{"compound": "Ge(100)-(2×1), OH + H on every dimer, non-alternating (all OH on the same side of the dimer row)", "system": "reaction O-H* + Ti(NMe2)4 → O-Ti(NMe2)3* + HNMe2 (first ligand exchange), 1.28 nm² cell", "method": "rev-vdW-DF2//r2SCAN+rVV10", "remark": "r2SCAN+rVV10 missed its lab check on barriers; a lower path may exist", "surface reaction barrier from the adsorbed reactant, E_act [eV]": 0.06, "relative energy of the transition state (zero = separated reactants) [eV]": -0.84, "reverse barrier from the adsorbed products [eV]": 0.52, "overall reaction barrier, maximum energy rise from any state to a subsequent state, including product desorption [eV]": 0.07}
{"compound": "HF attack with H3O⁺ on the Ge-Ge bond of Ge(GeH3)3-GeH3 in aqueous solution (germanium cluster model)", "system": "3 further explicit waters, etchant at 1 mol/L, its parts already together, dissociative path", "method": "ωB97M-V/SMD//B3LYP-D4", "remark": "this method missed its lab check; ωB97M-V's barriers for Ge and SiGe are far above those from measured etch rates", "largest free energy barrier at 25 °C measured from the reactants or any preceding minimum [kJ mol⁻¹]": 172.7, "log10 of the Eyring rate constant per bond (s⁻¹) at 25 °C and 1 M preassociated etchant": -17.5}
{"compound": "amorphous InGaZnO4", "system": "O atom (of a hydroxyl; neighbours In at 2.10 Å (which has 6 O), In at 2.14 Å (5 O); H at 0.995 Å; 1.0 Å from the defect) at interstitial H (charge +1; as a hydroxyl; nearest metals Zn at 2.6 Å, In at 2.6 Å, Ga at 2.6 Å, In at 2.7 Å and Zn at 2.8 Å)", "method": "HSE06 on r2SCAN geometries", "remark": "such values missed their lab check; a learned potential made the glass; includes a lasting rearrangement of the glass", "electric quadrupole coupling constant C_Q of the O-17 nucleus [MHz]": 6.45, "asymmetry parameter η of the electric field gradient tensor": 0.38}
{"compound": "monoclinic ZrO2", "space_group": "P21/c", "system": "interstitial W", "method": "DD-RSH-CAM", "remark": "a lower state may be missing; a further charge may be stable; this method missed its lab check", "lowest stable defect charge state [e]": -2}